Computed values

Task: estimate the r²SCAN result for an O atom (bonded to 4 In at 2.08 to 2.50 Å) in amorphous In-Zn mixed oxide with a molar In-to-Zn ratio of 5:1 (quenched structure 1, no defects) (remark: such values missed their lab check; a learned potential made the glass).
Answer: ¹⁷O quadrupolar coupling constant C_Q 2.87 MHz and electric field gradient asymmetry parameter 0.78